IrNi6AgAl8 (Cmmm) by GGA-PBEsol → formation enthalpy -0.6 eV per atom
MnB2 (P6/mmm), at the lattice parameters of NbB2 by MS-PBEl → electronic DOS in a window of about ±0.2 eV centered on the Fermi energy 0.473 states/eV per atom, Fermi-surface average of v_F 3.468 10⁵ m/s, spin polarization near E_F 53.56 %, maximum spin magnetic moment on a single atom 3.339 μ_B; vs experiment: unstrained MnB2 (P6/mmm): ordered moment 2.6 μB (for Mn, 77 K)